Within DFT-LDA, Zn-alloyed SrZrO3 perovskite with 1 Zn on the Sr sublattice per 8 formula units (stress-free, space group Pm, pseudocubic axes a ≤ b ≤ c) (remark: not checked against measurements) is found to have a lattice constant a of 4.033 Å, a lattice constant b of 4.042 Å, a lattice constant c of 4.049 Å, a volume per formula unit of 65.99 Å³, a mean bond angle at the anions that join octahedra of 151.8 degrees and a largest deviation of a cell angle from 90° of 1.2 degrees.

wurtzite AlN with Mg on 25% of the cation sites and Zr on 25% of the cation sites, with the dopants confined to every second basal plane (stress-free, Al24Mg12Zr12N48 cell) was studied in r²SCAN+rVV10 (remark: not checked against measurements), where its lattice constant a equals 3.302 Å and its lattice constant c equals 5.161 Å.

Within r²SCAN+rVV10, zinc-blende-type GaN alloyed with Li and Ta at cation fractions of 8.33% and 8.33%, respectively (σ = 0, single SQS configuration, Ga40Li4Ta4N48) (remark: not checked against measurements) is found to have a lattice constant a of 4.522 Å.

Within RPBE, AlCo [Pm-3m] (isobaric, 4 GPa hydrostatic pressure) is found to have a lattice constant a of 2.852 Å. In the lab, AlCo (CsCl type, Pm-3m) at ambient pressure shows a = 2.857 Å.

Within r²SCAN+rVV10, layered hexagonal (held flat) AlN with Hf on 6.25% of the cation sites and compensating vacancies on 2.08% of the cation sites (clamped to the wurtzite phase's (0001) plane at +1% biaxial strain, one quasi-random Al44Hf3N48 cell) (remark: not checked against measurements) is found to have a lattice constant a of 3.170 Å and a lattice constant c of 4.427 Å.

Within r²SCAN, zinc blende AlN with Be on 12.5% of the cation sites and Sn on 12.5% of the cation sites (stress-free, one quasi-random Al36Be6Sn6N48 cell) (remark: not checked against measurements) is found to have a lattice constant a of 4.398 Å.

a perovskite CaTiO3/CaHfO3 (110) superlattice (cation planes per layer: 1 and 1 alternating, stress: 0, space group: P21/c, axes: pseudocubic, a ≤ b) was studied in r²SCAN+rVV10 (remark: not checked against measurements), where its lattice constant a equals 3.885 Å, its lattice constant b equals 3.887 Å, its lattice constant c equals 3.949 Å, its volume per formula unit equals 59.62 Å³, its mean bond angle at the anions that join octahedra equals 149.0 degrees and its largest deviation of a cell angle from 90° equals 1.5 degrees.

ZnO in the flat-layer P6_3/mmc-type hexagonal structure (planarity imposed), cation sites 2.08% occupied by Ce and 2.08% vacant for charge neutrality (σ = 0, single SQS configuration, Zn46CeO48) was studied in r²SCAN+rVV10 (remark: not checked against measurements), where its lattice constant a equals 3.410 Å and its lattice constant c equals 4.455 Å.

Within GGA-PBEsol, layered hexagonal (held flat) AlN with Zr on 6.25% of the cation sites and compensating vacancies on 2.08% of the cation sites (clamped to the wurtzite phase's (0001) plane at +3% biaxial strain, one quasi-random Al44Zr3N48 cell) (remark: not checked against measurements) is found to have a lattice constant a of 3.253 Å and a lattice constant c of 4.288 Å.

BaZrO3 perovskite (2 Na_Ba + 1 O vacancy per 8 f.u.) (most favourable arrangement found, vanishing stress tensor, Pmm2, pseudocubic setting with a ≤ b ≤ c) was studied in GGA-PBEsol (remark: not checked against measurements), where its lattice constant a equals 4.151 Å, its lattice constant b equals 4.151 Å, its lattice constant c equals 4.189 Å, its volume per formula unit equals 72.17 Å³ and its mean bond angle at the anions that join octahedra equals 171.5 degrees.

zincblende Zn0.67Mg0.33O with 12.5% La and 6.25% charge-compensating vacancies on the cation sublattice (σ = 0, single SQS configuration, Zn23Mg16La6O48) was studied in GGA-PBEsol (remark: not checked against measurements), where its lattice constant a equals 4.625 Å.

layered hexagonal phase of GaN containing zinc at 12.5% and germanium at 12.5% of the cation sites, constrained to stay flat (σ = 0, single SQS configuration, Ga36Zn6Ge6N48) was studied in r²SCAN (remark: not checked against measurements), where its lattice constant a equals 3.306 Å and its lattice constant c equals 4.738 Å.

rock salt ZnO with Na on 4.17% of the cation sites and In on 4.17% of the cation sites (stress-free, one quasi-random Zn44Na2In2O48 cell) was studied in r²SCAN (remark: not checked against measurements), where its lattice constant a equals 4.294 Å.

h-BN-like layered hexagonal ZnS (layers held flat) (fully relaxed cell) was studied in r²SCAN+rVV10, where its lattice constant a equals 3.945 Å and its lattice constant c equals 5.774 Å.

zinc-blende-type AlN alloyed with Ga and Y at cation fractions of 4.17% and 4.17%, respectively (σ = 0, single SQS configuration, Al44Ga2Y2N48) was studied in DFT-LDA (remark: not checked against measurements), where its lattice constant a equals 4.382 Å.

MoSi2 [P6_222] (C40-type structure) was studied in r²SCAN (remark: treated as a metal, though r2SCAN gives it a small gap), where its lattice constant a equals 4.584 Å and its lattice constant c equals 6.577 Å.